Computed values

Within r2SCAN, a defect pair of a B antisite on the N site and an Al dopant on a B site in h-BN (-2 charge state, lattice parameters fixed at experimental values) is found to have a net Bader charge of one boron atom located 1.0 Å from the centre of the defect of -0.23 e, an average net Bader charge of 2 boron atoms at a distance of 1.8 Å from the defect centre of 0.87 e, a net Bader charge of one boron atom located 2.2 Å from the centre of the defect of 1.71 e, an average net Bader charge of 2 nitrogen atoms at a distance of 2.4 Å from the defect centre of -2.26 e, an average net Bader charge of 2 nitrogen atoms at a distance of 2.6 Å from the defect centre of -2.23 e and a net Bader charge of one nitrogen atom located 2.8 Å from the centre of the defect of -2.27 e.